DFT results

One Ar atom captured by the N monovacancy in hexagonal tantalum nitride (space group P-6m2, no. 187) (Ar next to 6 Ta and 8 N) was studied in PBEsol on rescaled r2SCAN geometries (remark: not checked against measurements; the small cell strains the interstitial, raising its energy; a lower, broken-up form of the interstitial isn't counted), where its interstitial Ar–vacancy binding energy without zero-point correction (positive = attractive) equals 7.80 eV and its vacancy trap binding energy for the argon interstitial (attraction positive, r2SCAN ZPVE included) equals 7.80 eV.